Calculated properties

Compound & Space group & Functional & Result \\
\hline
InBa$_{2}$Se$_{4}$ & P$\bar{1}$, #2 & r2SCAN+rVV10 & effective mass of holes at 3° to the b-axis 1.2 m0; hole mass 2° off the a-axis 1.8 m0; effective mass of holes along c* 46 m0 \\
Ga$_{4}$AuIr$_{3}$Ca$_{2}$ & P$\bar{4}$m2, #115 & r²SCAN & 4p-projected electron count per Ga site in the occupied bands 2.3; DOS-weighted average of E − E$_{F}$ over occupied Ga 4p states -3.61 eV \\
PbLiKCl$_{4}$ & P2$_{1}$/m, #11 & r2SCAN+rVV10 & E$_{f}$ -1.86 eV/atom \\
BiAuCa & P6$_{3}$mc, #186 & r2SCAN+rVV10 & calcium electric field gradient (V$_{zz}$) 0.82 ×10²¹ V/m²; EFG asymmetry (Ca) 0.00; magnitude of C$_{Q}$(Ca) 0.812 MHz; Ca NQR frequency ν$_{NQR}$ (highest line) 0.174 MHz; bismuth electric field gradient (V$_{zz}$) 3.66 ×10²¹ V/m²; EFG asymmetry (Bi) 0.00 \\
CoIr3 & C2/m & r²SCAN & rigidity modulus 199 GPa; E 494 GPa; Poisson's coefficient ν 0.24; volumetric mass density 19.5 g/cm^3; bulk modulus (K) 320 GPa; universal anisotropy index A^U 0.35 \\
Pt$_{6}$RhCo & P4/mmm, #123 & r²SCAN & ε$_{2}$^inter(0.5 eV) 122; ε$_{2}$^inter(0.75 eV) 72; ε$_{2}$^inter(1 eV) 55; ε$_{2}$^inter(1.25 eV) 45; ε$_{2}$^inter(1.5 eV) 37; ε$_{2}$^inter(2 eV) 28 \\
Ba$_{2}$Ag$_{5}$CmS$_{6}$ & C2/m, #12 & r²SCAN & b-axis hole mass m$_{h}$,b 0.63 m0; hole mass along an axis tilted 19° from [10$\bar{1}$] 1.5 m0; hole mass along an axis tilted 7° from [101] 2.6 m0 \\
Sn$_{2}$In$_{8}$Pd & C2/m, #12 & r²SCAN & palladium electric field gradient (V$_{zz}$) -1.54 ×10²¹ V/m²; EFG asymmetry (Pd) 0.22; magnitude of C$_{Q}$(Pd) 24.5 MHz; Pd NQR frequency ν$_{NQR}$ (highest line) 7.29 MHz; tin electric field gradient (V$_{zz}$) -4.42 ×10²¹ V/m²; EFG asymmetry (Sn) 1 \\